Calculated properties

Task: estimate the DFT-LDA result for solid hydrogen peroxide (HO) (at 8 GPa).
Answer: minimum optical phonon frequency ω_min at the Γ point (imaginary modes negative) 143.6 cm-1

Task: estimate the r2SCAN meta-GGA result for Mg4SnSe2Te3 (R3m) (+2% biaxial strain in the (0001) plane).
Answer: minimum optical phonon frequency ω_min at the Γ point (imaginary modes negative) 43.72 cm-1

Q: What does r2SCAN meta-GGA give for potassium rubidium bromide (K3RbBr4) (Cmmm, orthorhombic)?
A: The mass per unit volume is 2.894 g/cm^3, the average nearest-neighbor distance ⟨dNN⟩ is 3.318 Å, the a-axis length is 9.470 Å, the b-axis length is 13.38 Å, the lattice constant c is 4.729 Å and the average distance from the Br site to its 6 nearest neighbors is 3.347 Å.

Q: What does HSE06 hybrid DFT give for Cu2Ga2GeO6 (C2/m) (at 9 GPa)?
A: The minimum optical phonon frequency ω_min at the Γ point (imaginary modes negative) is 92.63 cm-1.

Task: estimate the BEEF-vdW result for Sr2Pt2Ga (C2/m).
Answer: mean atomic volume 24.7 Å3/atom

Q: What does HSE06 hybrid DFT give for intermetallic Ti2VBi (P4/mmm, tetragonal) (remark: without LO-TO splitting)?
A: The top zone-centre optical mode is 276 cm-1.

Task: estimate the r2SCAN meta-GGA result for AgPS (Pnma, orthorhombic) (+2.4% biaxial strain in the (001) plane, other dimensions held).
Answer: average nearest-neighbor distance ⟨dNN⟩ 2.202 Å, d_min(P–first shell) 2.081 Å and maximum distance from P to its first-shell neighbors 2.443 Å

Q: What does HSE06 hybrid DFT give for intermetallic TaIrGa5 (P4/mmm, tetragonal)?
A: The calculated VBM–CBM gap is 0.00 eV.

Q: What does AK13 give for KAlSi (P-6m2) (remark: doubtful)?
A: The directionally averaged hole effective mass (harmonic mean) is 0.600 m₀.

Task: estimate the r2SCAN meta-GGA result for intermetallic TiCu3 (Pm-3m, cubic).
Answer: mean atomic volume 13.1 Å3/atom

Task: estimate the DFT-LDA result for intermetallic WRuRhPt (Pmmm, orthorhombic).
Answer: formation energy -0.20 eV/atom

Task: estimate the HSE06 hybrid DFT result for Hf2ZrGeO8 (C222).
Answer: calculated VBM–CBM gap 5.68 eV

Q: What does PET-MAD-S 1.6 (machine-learned potential) give for MgZn2SSe2 (Immm)?
A: The bulk modulus K is 77 GPa.

Task: estimate the DD-r²SCANH result for MgZnSSe (Pmm2, orthorhombic) (at 2 GPa).
Answer: calculated VBM–CBM gap 3.89 eV

Q: What does r2SCAN meta-GGA give for lanthanum gallium silicide (LaGaSi) (Pmmm, orthorhombic)?
A: The mean atomic volume is 22.5 Å3/atom.

Q: What does LAK give for Ag2MnSiS3Se (Cm, monoclinic) (remark: doubtful: it includes the strain energy of another functional's geometry)?
A: The formation energy is -0.68 eV/atom.